formula, space group, method, calculated smallest valence-to-conduction band separation at the same k-point [eV]
InCr5Se8, "Cm, monoclinic", r2SCAN, 0.64
Sr3MgSiN4, "Pnna, orthorhombic", r2SCAN, 1.98